DFT results

1. β-Si3N4(0001) with 6.0 NH2 and 6.0 NH per nm², reaction N-H* + TiF4 → N-TiF3* + HF (first ligand exchange), 1.50 nm² cell: transition-state theory on rev-vdW-DF2//r²SCAN+rVV10 (remark: r2SCAN+rVV10 missed its lab check on barriers; the products lie above the transition state) log10(k/s⁻¹) from the adsorbed state at 400 °C 4.3